Crystal, Case, Functional, Remark, Result
polar orthorhombic (Pca21) ZrO2 with S on 3.12% of the anion sites, "fully relaxed Zr32O62S2 supercell, single-domain, x_1 along the long axis and x_3 along P, with P referenced to fluorite", GGA-PBEsol, not checked against measurements, e33 piezoelectric coefficient -1.60 C/m²; e31 piezoelectric coefficient -1.35 C/m²; e32 piezoelectric coefficient -1.79 C/m²; e15 piezoelectric coefficient -0.23 C/m²; e24 piezoelectric coefficient 0.75 C/m²
wurtzite GaN with Sc on 8.33% of the cation sites, "stress-free, one quasi-random Ga44Sc4N48 cell, single domain", HSE, not checked against measurements, "e33 piezoelectric coefficient 0.96 C/m²; e31 piezoelectric coefficient -0.45 C/m²; e15 piezoelectric coefficient -0.28 C/m²; e31,f -0.74 C/m²"
"Pca2₁ HfO2 with 6.25% Gd on cation sites, compensated by vacancies on 1.56% of O sites", "biaxially strained (+1%) (001) film, one Hf30Gd2O63 special quasi-random supercell, monodomain state, direction 1 the long axis and direction 3 the polar axis, with P measured from fluorite", GGA-PBEsol, not checked against measurements, e33 piezoelectric coefficient -1.60 C/m²; e31 piezoelectric coefficient -1.91 C/m²; e32 piezoelectric coefficient -1.48 C/m²; e15 piezoelectric coefficient -0.36 C/m²; e24 piezoelectric coefficient 0.56 C/m²
Pca2₁ Hf0.5Zr0.5O2 with 3.12% Ge on the cation sites, "σ = 0, Zr16Hf15GeO64 SQS (one configuration), monodomain, direction 1 = longest axis, direction 3 = +P defined from the fluorite structure", DFT-LDA, not checked against measurements, e33 piezoelectric coefficient -1.67 C/m²; e31 piezoelectric coefficient -1.45 C/m²; e32 piezoelectric coefficient -1.60 C/m²; e15 piezoelectric coefficient -0.21 C/m²; e24 piezoelectric coefficient 0.79 C/m²